Crystal  Symmetry  Case  Functional  Lowest optical phonon at the zone centre (negative if imaginary) [cm⁻¹]
CdZn3O4  P-4m2  +1% uniaxial strain along [001], other dimensions held  DFT-r2SCAN  65.53